Calculated properties

| formula | space group | theory | remark | ΔH<sub>f</sub> [eV/atom] |
|---|---|---|---|---|
| 3R-MoSSe | R3m, No. 160 | LDA | doubtful: it includes the strain energy of another functional's geometry | -0.9 |